Calculated properties

half-Heusler lithium zinc arsenide by r2SCAN -> hydrogenic donor ionization energy E<sub>D</sub> 5.0 meV, donor Bohr radius 91.3 Å, static relative permittivity ε<sub>r</sub> screening a point charge 15.9
Sr<sub>11</sub>P<sub>6</sub>O<sub>2</sub> (space group #115) by r2SCAN -> atomic volume 28.1 Å^3/atom
K<sub>3</sub>CsSi<sub>2</sub>As<sub>4</sub> (space group #8) by r²SCAN+rVV10 -> magnetic moment per atom 0.00 Bohr magnetons per atom
Al<sub>4</sub>Ca (space group #139) by r2SCAN -> rigidity modulus 27 GPa, tensile modulus 70 GPa
Ga<sub>5</sub>V<sub>2</sub> (space group #127) by r2SCAN -> mass per unit volume 6.92 g/cm^3, energy relative to competing phases -85 meV per atom, E<sub>coh</sub> 3.67 eV atom⁻¹, N(E<sub>F</sub>) 0.19 per eV per atom
HfLu<sub>2</sub>O<sub>4</sub>Se (space group #166) by r2SCAN (remark: no self-trapped carrier was found) -> E<sub>ST</sub> (hole) 0.00 eV
Al<sub>3</sub>Ru<sub>4</sub>Ta (space group #229), (110)-oriented surface by r2SCAN -> surface energy 2.59 J/m^2
Ta<sub>8</sub>Sc<sub>3</sub>Tl<sub>2</sub>C<sub>4</sub>S<sub>14</sub> (space group #147) by r2SCAN -> bulk elastic modulus 30 GPa
Y<sub>5</sub>BaSb<sub>2</sub>Te<sub>4</sub> (space group #123) by r2SCAN -> calculated band gap 0.00 eV
ScW2N4 (space group Pnnm) by r2SCAN -> atomic volume 11.3 Å^3/atom
W<sub>3</sub>Se<sub>4</sub> (space group #148) by r²SCAN+rVV10 -> calculated band gap 0.00 eV
Ga<sub>3</sub>In<sub>3</sub>Zn<sub>4</sub>As<sub>6</sub>Te<sub>4</sub> (space group #1) by r²SCAN+rVV10 -> bulk elastic modulus 59 GPa